DFT results

Q: What does GGA-PBEsol give for YSc2InAs4 [I4/mmm] (remark: without LO-TO splitting)?
A: The highest optical phonon frequency at Γ is 237 cm-1.

Task: estimate the GGA-PBE result for Zr4MnAs [P4/mcc, no. 124].
Answer: ΔE_f -0.44 eV atom⁻¹

Task: estimate the vdW-DF result for ZrNb3C4 [R-3m, no. 166].
Answer: computed energy band gap 0.00 eV

Task: estimate the GGA-PBE result for Pb2RuO4 [I4/mmm, no. 139].
Answer: density of states within about 0.2 eV of the Fermi energy 0.536 states/eV per atom

Q: What does GGA-PBEsol give for half-Heusler TaFeSb?
A: The cell volume per atom is 17.0 A^3/atom.

Q: What does HSE06@PBE give for a freestanding sheet of germanium monophosphide (-2.4% biaxial strain in its plane)?
A: The CBM depth below vacuum is 3.51 eV.

Task: estimate the revTPSS result for HfZrNi2Al2 [P-62m, no. 189].
Answer: density of states within about 0.4 eV of the Fermi energy 0.516 states/eV per atom

Q: What does GGA-PBEsol give for TiHfMoSi6 [P2, no. 3]?
A: The ΔE_f is -0.61 eV atom⁻¹.

Q: What does r²SCAN give for CdHgSe2 [R3m] (-2% biaxial strain in the (0001) plane)?
A: The cell volume per atom is 28.7 A^3/atom.

Task: estimate the r²SCAN result for TaMo3CN [Cm].
Answer: unit cell dimension a 10.06 Å, lattice constant b 2.945 Å, unit cell dimension c 5.174 Å, crystallographic density D_x 10.88 g/cm^3, mean nearest-neighbor separation 2.114 Å and lattice parameter β (conventional cell) 99.80 degrees

Q: What does DFT-LDA give for cubic tin monophosphide?
A: The density of states within about 0.2 eV of the Fermi energy is 0.302 states/eV per atom and the Fermi velocity averaged over the Fermi surface is 14.60 10⁵ m/s.

Task: estimate the SCAN result for Sc3InAl2N6 [P3m1, no. 156].
Answer: average electron effective mass 0.45 m_e